Computed values

rev-vdW-DF2 predicts that the band of the symmetric C-H stretch of CH3 bonded to N (2 modes per cell) at the reacting site after the step O-Hf(C5H5)(NMe2)2* → O-HfH(C5H5)(NMe2)* + MeN=CH2 (earlier: HfCp(NMe2)3 binds at O-H and loses NMe2 as HNMe2) on α-cristobalite SiO2(101) surface with 4.9 single silanol groups per nm² (cell covering 1.6 square nanometres) (remark: not checked against measurements; the product may have lower forms) has an IR intensity per cell with the field normal to the surface of 34 km/mol. rev-vdW-DF2 gives the band of the rock of CH3 bonded to C (the 2nd highest in wavenumber of 3 such; 2 modes per cell) at the reacting site after the step N-H* + Hf(NEtMe)4 → N-Hf(NEtMe)3* + HNEtMe on β-Si3N4(0001) covered with NH2 (6.0 nm⁻²) and NH (6.0 nm⁻²) (cell covering 1.5 square nanometres) (remark: not checked against measurements; the product may have lower forms) an IR intensity per cell with the field normal to the surface of 0.3 km/mol. PBEsol predicts that the band of the rock of GeH3 bonded to Ge (4 modes per cell) at the reacting site after the step Ge2H6(g) → GeH3* + GeH3* (at the two atoms of one dimer (bare Ge and bare Ge)) on otherwise H-covered Si(001)-2×1 (2.4 nm² cell) (remark: not checked against measurements; the product may have lower forms) has an IR intensity per cell with the field normal to the surface of 0.9 km/mol.